Calculated properties

cubic TlCu6O8I (Fm-3m) | r2SCAN | Tl 6s contribution to N(EF) in states per eV per Tl atom: 0.00 | Tl 6p contribution to N(EF) in states per eV per Tl atom: 0.030 | Cu 3d contribution to N(EF) in states per eV per Cu atom: 0.27 | I 5p contribution to N(EF) in states per eV per I atom: 0.038 | O 2p contribution to N(EF) in states per eV per O atom: 0.26
cubic FeH3 (Pm-3m) | r2SCAN | Fe 3d contribution to N(EF) in states per eV per Fe atom: 1.06 | H 1s contribution to N(EF) in states per eV per H atom: 0.031
CuPtSnS4 (Imma) | r2SCAN | Cu 3d contribution to N(EF) in states per eV per Cu atom: 0.11 | Pt 5d contribution to N(EF) in states per eV per Pt atom: 0.79 | Sn 5s contribution to N(EF) in states per eV per Sn atom: 0.093 | Sn 5p contribution to N(EF) in states per eV per Sn atom: 0.042 | S 3p contribution to N(EF) in states per eV per S atom: 0.27
monoclinic Mg4Pt2In3 (C2/m) | r2SCAN | Pt 5d contribution to N(EF) in states per eV per Pt atom: 0.15 | In 5s contribution to N(EF) in states per eV per In atom: 0.053 | In 5p contribution to N(EF) in states per eV per In atom: 0.41
rhombohedral Cs4K3BaCl8 (R-3m) | r2SCAN+rVV10 | Ba 5d contribution to N(EF) in states per eV per Ba atom: 1.61 | Cl 3p contribution to N(EF) in states per eV per Cl atom: 0.015
hexagonal MgFeAl9 (P63/mmc) | r2SCAN | Fe 3d contribution to N(EF) in states per eV per Fe atom: 0.78 | Al 3p contribution to N(EF) in states per eV per Al atom: 0.30
hexagonal Yb2Sn (P63/mmc) | r2SCAN | Yb 5d contribution to N(EF) in states per eV per Yb atom: 0.085 | Yb 4f contribution to N(EF) in states per eV per Yb atom: 0.96 | Sn 5s contribution to N(EF) in states per eV per Sn atom: 0.002 | Sn 5p contribution to N(EF) in states per eV per Sn atom: 0.087
Nb6OsPt (Pm-3) | r2SCAN | Nb 4d contribution to N(EF) in states per eV per Nb atom: 0.60 | Os 5d contribution to N(EF) in states per eV per Os atom: 0.20 | Pt 5d contribution to N(EF) in states per eV per Pt atom: 0.43
hexagonal RhTe (P63/mmc) | r2SCAN | Rh 4d contribution to N(EF) in states per eV per Rh atom: 0.67 | Te 5s contribution to N(EF) in states per eV per Te atom: 0.086 | Te 5p contribution to N(EF) in states per eV per Te atom: 0.35
FeN2 (Pnnm) | r2SCAN | Fe 3d contribution to N(EF) in states per eV per Fe atom: 0.45 | N 2p contribution to N(EF) in states per eV per N atom: 0.087
CaMg2Pd9 (P4/mmm) | r2SCAN | Ca 3d contribution to N(EF) in states per eV per Ca atom: 0.16 | Pd 4d contribution to N(EF) in states per eV per Pd atom: 0.95
hexagonal Y10In3Sn3 (P-62m) | r2SCAN | Y 4d contribution to N(EF) in states per eV per Y atom: 0.52 | In 5s contribution to N(EF) in states per eV per In atom: 0.005 | In 5p contribution to N(EF) in states per eV per In atom: 0.23 | Sn 5s contribution to N(EF) in states per eV per Sn atom: 0.004 | Sn 5p contribution to N(EF) in states per eV per Sn atom: 0.092
Y4ZnGa3 (P4/mmm) | r2SCAN | Y 4d contribution to N(EF) in states per eV per Y atom: 0.68 | Zn 3d contribution to N(EF) in states per eV per Zn atom: 0.011 | Ga 4s contribution to N(EF) in states per eV per Ga atom: 0.035 | Ga 4p contribution to N(EF) in states per eV per Ga atom: 0.20
orthorhombic Sc2V4Si5 (Ibam) | r2SCAN | Sc 3d contribution to N(EF) in states per eV per Sc atom: 0.18 | V 3d contribution to N(EF) in states per eV per V atom: 0.45 | Si 3p contribution to N(EF) in states per eV per Si atom: 0.032
rhombohedral Sc8C3NS3 (R-3m) | r2SCAN | Sc 3d contribution to N(EF) in states per eV per Sc atom: 0.37 | C 2p contribution to N(EF) in states per eV per C atom: 0.047 | N 2p contribution to N(EF) in states per eV per N atom: 0.007 | S 3p contribution to N(EF) in states per eV per S atom: 0.038
CaRuAl4 (Pmma) | r2SCAN | Ca 3d contribution to N(EF) in states per eV per Ca atom: 0.32 | Ru 4d contribution to N(EF) in states per eV per Ru atom: 0.71 | Al 3p contribution to N(EF) in states per eV per Al atom: 0.38
orthorhombic Mg6Pd5Au (Cmmm) | r2SCAN | Pd 4d contribution to N(EF) in states per eV per Pd atom: 0.20 | Au 5d contribution to N(EF) in states per eV per Au atom: 0.060
YMgRh (P-62m) | r2SCAN | Y 4d contribution to N(EF) in states per eV per Y atom: 0.72 | Rh 4d contribution to N(EF) in states per eV per Rh atom: 0.29
Ni3Pd2Pt6 (P-1) | r2SCAN | Ni 3d contribution to N(EF) in states per eV per Ni atom: 0.89 | Pd 4d contribution to N(EF) in states per eV per Pd atom: 0.71 | Pt 5d contribution to N(EF) in states per eV per Pt atom: 0.80
hexagonal Y3IrAl3Ge2 (P-62m) | r2SCAN | Y 4d contribution to N(EF) in states per eV per Y atom: 0.42 | Ir 5d contribution to N(EF) in states per eV per Ir atom: 0.21 | Al 3p contribution to N(EF) in states per eV per Al atom: 0.13 | Ge 4s contribution to N(EF) in states per eV per Ge atom: 0.009 | Ge 4p contribution to N(EF) in states per eV per Ge atom: 0.067
rhombohedral KSr3(CO3)4 (R32) | r2SCAN | Sr 4d contribution to N(EF) in states per eV per Sr atom: 0.063 | C 2p contribution to N(EF) in states per eV per C atom: 0.002 | O 2p contribution to N(EF) in states per eV per O atom: 1.01
hexagonal La2Mg6Ga3 (P-62m) | r2SCAN | La 5d contribution to N(EF) in states per eV per La atom: 0.94 | La 4f contribution to N(EF) in states per eV per La atom: 0.12 | Ga 4s contribution to N(EF) in states per eV per Ga atom: 0.017 | Ga 4p contribution to N(EF) in states per eV per Ga atom: 0.73
tetragonal SrAgGaSn2 (I-4m2) | r2SCAN | Sr 4d contribution to N(EF) in states per eV per Sr atom: 0.15 | Ag 4d contribution to N(EF) in states per eV per Ag atom: 0.043 | Ga 4s contribution to N(EF) in states per eV per Ga atom: 0.12 | Ga 4p contribution to N(EF) in states per eV per Ga atom: 0.15 | Sn 5s contribution to N(EF) in states per eV per Sn atom: 0.032 | Sn 5p contribution to N(EF) in states per eV per Sn atom: 0.27
Nb5Bi4 (I4/m) | r2SCAN | Nb 4d contribution to N(EF) in states per eV per Nb atom: 0.75 | Bi 6s contribution to N(EF) in states per eV per Bi atom: 0.013 | Bi 6p contribution to N(EF) in states per eV per Bi atom: 0.10
tetragonal Y2Au3ZnAl4 (P-4m2) | r2SCAN | Y 4d contribution to N(EF) in states per eV per Y atom: 0.76 | Au 5d contribution to N(EF) in states per eV per Au atom: 0.083 | Zn 3d contribution to N(EF) in states per eV per Zn atom: 0.012 | Al 3p contribution to N(EF) in states per eV per Al atom: 0.34
tetragonal MgGaN (P4/nmm) | r2SCAN | Ga 4s contribution to N(EF) in states per eV per Ga atom: 0.049 | Ga 4p contribution to N(EF) in states per eV per Ga atom: 0.14 | N 2p contribution to N(EF) in states per eV per N atom: 0.051
ScRu2Ge (P4/mmm) | r2SCAN | Sc 3d contribution to N(EF) in states per eV per Sc atom: 0.22 | Ru 4d contribution to N(EF) in states per eV per Ru atom: 0.60 | Ge 4s contribution to N(EF) in states per eV per Ge atom: 0.024 | Ge 4p contribution to N(EF) in states per eV per Ge atom: 0.16
monoclinic NiPt (P2/m) | r2SCAN | Ni 3d contribution to N(EF) in states per eV per Ni atom: 0.51 | Pt 5d contribution to N(EF) in states per eV per Pt atom: 0.49
La4SbAs2P (P2/m) | r2SCAN+rVV10 | La 5d contribution to N(EF) in states per eV per La atom: 0.024 | La 4f contribution to N(EF) in states per eV per La atom: 0.008 | Sb 5s contribution to N(EF) in states per eV per Sb atom: 0.00 | Sb 5p contribution to N(EF) in states per eV per Sb atom: 0.047 | As 4s contribution to N(EF) in states per eV per As atom: 0.00 | As 4p contribution to N(EF) in states per eV per As atom: 0.029
monoclinic Hf2ZrNi2Pd2As4 (Pm) | r2SCAN | Hf 5d contribution to N(EF) in states per eV per Hf atom: 0.15 | Zr 4d contribution to N(EF) in states per eV per Zr atom: 0.18 | Ni 3d contribution to N(EF) in states per eV per Ni atom: 0.15 | Pd 4d contribution to N(EF) in states per eV per Pd atom: 0.054 | As 4s contribution to N(EF) in states per eV per As atom: 0.004 | As 4p contribution to N(EF) in states per eV per As atom: 0.059
monoclinic Y2Pd2Ge (C2/c) | r2SCAN | Y 4d contribution to N(EF) in states per eV per Y atom: 0.44 | Pd 4d contribution to N(EF) in states per eV per Pd atom: 0.091 | Ge 4s contribution to N(EF) in states per eV per Ge atom: 0.014 | Ge 4p contribution to N(EF) in states per eV per Ge atom: 0.23
tetragonal La7Pt16 (I-42m) | r2SCAN | La 5d contribution to N(EF) in states per eV per La atom: 0.55 | La 4f contribution to N(EF) in states per eV per La atom: 0.070 | Pt 5d contribution to N(EF) in states per eV per Pt atom: 0.36